When a Si dangling bond (backed by three C) with Sb in place of the Si near the interface of nitrided SiO2 on the polar faces of 4H-SiC (depth 0.7 Å into 4H-SiC measured from interface 1, the (0001) Si face of 4H-SiC facing nitrided SiO$_2$) is calculated with HSE06 (remark: one site in one model; this method missed its lab check), the isotropic Sb-121 hyperfine coupling constant of the atom with the largest spin density, charge state +1 is 2547.2 MHz.